BN (space group F-43m), O on N's site next to a vacancy of B, charge 0, spin 1, about C3v symmetry
functional: HSE06
total net spin on boron atoms: -0.03 electrons
total net spin on nitrogen atoms: 2.03 electrons
total net spin on oxygen atoms: 0.00 electrons

3C-silicon carbide (space group F-43m), boron dopant on a silicon site adjacent to a boron dopant on a silicon site, 3C polytype, charge -1, spin 1/2, about Cs symmetry
functional: r²SCAN on HSE06 geometries
total net spin on boron atoms: 0.04 electrons
total net spin on carbon atoms: 0.90 electrons
total net spin on silicon atoms: 0.06 electrons